{"formula": "amorphous Si40O70 cell representing SiOₓ at x = 1.75", "case": "reaction Si-Si + NH3 → Si-NH2 + H-Si of one molecule with one Si-Si bond, typical 2.35 Å Si–Si bond, attacked Si bonded to 3 O and 1 Si, leaving Si to 3 O and 1 Si at angles 102°, 103°, 132° to the bond, molecule adjacent but unreacted", "xc": "r²SCAN+rVV10", "remark": "the glass is a bond-switching model", "Bader effective charge of the Si being attacked [e]": 2.42, "Bader charge on the leaving Si atom [e]": 2.48, "q_Bader(N of the molecule) [e]": -1.21, "atoms-in-molecules (AIM) net charge of the transferred hydrogen [e]": 0.40}